Calculated properties

We ran r2SCAN meta-GGA on Sc3MgFe2 in #123 and found that its net magnetic moment μ is 0.00 μB per atom.

We ran r2SCAN meta-GGA on Y6AgS4 in #63 and found that its mean Bader atomic volume of silver is 40.4 Å³, its mean Bader atomic volume of yttrium is 17.8 Å³ and its mean Bader atomic volume of sulfur is 27.0 Å³.